Computed values

[Sn(C2H3N3)(H2O)3]²⁺(aq) (distorted seesaw, singlet, ligand bound by 1 ring N, protonated at ring N; ligand, in any protonation state: 1,2,4-triazole) was studied in ωB97M-V/SMD//B3LYP-D4 with no outer waters, where its E_HOMO equals -10.457 eV, its LUMO eigenvalue (state may have diffuse character) equals 0.276 eV, its gas-to-solution transfer energy (continuum solvent model) equals -902.3 kJ/mol and its μ (center-of-mass origin) equals 11.77 D.